DFT results

Within HSE06+BSE, tetragonal zircon BiVO4 (space group I41/amd) is found to have a binding energy of the lowest Q = 0 exciton of 0.470 eV, a first bright exciton energy EX of 3.265 eV and a real part of the complex refractive index at 589 nm with excitonic effects of 2.470. Measurements on BiVO4 (phase not stated) find a refractive index of 2.45 (at 670 nm, mean index).

Cs3TeO3F3 (space group R3) was studied in HSE06+BSE, where its binding energy of the lowest Q = 0 exciton equals 2.596 eV and its first bright exciton energy EX equals 3.106 eV.

RbLiSnCl6 (space group P312) was studied in HSE06+BSE, where its binding energy of the lowest Q = 0 exciton equals 1.953 eV and its first bright exciton energy EX equals 2.938 eV.

Within HSE06+BSE, Na2ZrO3 (space group C2/c) (using the Na2TiO3 cell parameters) is found to have a binding energy of the lowest Q = 0 exciton of 1.251 eV, a first bright exciton energy EX of 4.346 eV and a real part of the complex refractive index at 589 nm with excitonic effects of 1.834. As measured, unstrained Na2ZrO3 (C2/c) has a refractive index of 1.72 (at 589 nm, least principal value).

CsRbSbF5 (space group Amm2) was studied in G0W0+BSE, where its binding energy of the lowest Q = 0 exciton equals 1.617 eV, its first bright exciton energy EX equals 6.225 eV and its real part of the complex refractive index at 589 nm with excitonic effects equals 1.588.

Within HSE06+BSE, La3LuO6 (space group P3m1) (+1.2% strain applied along the [0001] axis) (remark: doubtful) is found to have a binding energy of the lowest Q = 0 exciton of 0.573 eV and a real part of the complex refractive index at 589 nm with excitonic effects of 2.168.

Sc2VPO8 (space group I-4m2) was studied in HSE06+BSE, where its binding energy of the lowest Q = 0 exciton equals 0.877 eV, its first bright exciton energy EX equals 3.827 eV and its real part of the complex refractive index at 589 nm with excitonic effects equals 2.143.

Within G0W0+BSE, RbB2NbO6 (space group R-3) (using the KB2NbO6 cell parameters) is found to have a binding energy of the lowest Q = 0 exciton of 1.221 eV and a real part of the complex refractive index at 589 nm with excitonic effects of 1.880. Measurements on unstrained RbB2NbO6 (phase not stated) find a refractive index of 1.757 (at 589 nm, least principal value).